Simulation summary

| Formula | System | Theory | Remark | Energy relative to the polar o-phase (Pca2_1) [meV per formula unit] |
|---|---|---|---|---|
| antipolar orthorhombic (Pbca) ZrO2 with Gd on 12.5% of the cation sites, Ge on 6.25% of the cation sites and compensating vacancies on 3.12% of the O sites | stress-free, one quasi-random Zr26Gd4Ge2O62 cell | r2SCAN+rVV10 | not checked against measurements; the polar phase is strongly distorted | 4.8 |
| barium-doped HfO₂, monoclinic P21/c polymorph, 9.38% cation-site substitution, 4.69% of O sites vacant as compensation | fully relaxed Hf₂₉Ba₃O₆₁ supercell, one special quasi-random structure | HSE06 on r2SCAN+rVV10 geometries | not checked against measurements; a more distorted form of the stress-free polar phase is lower | -68.2 |